First-principles data

According to r2SCAN+rVV10, TlAgS2 (space group Pna2_1) has a net magnetic moment μ of 0.0 μB per atom.

According to r2SCAN+rVV10, ZnPdF6 (space group P21/c) has a net magnetic moment μ of 0.0 μB per atom.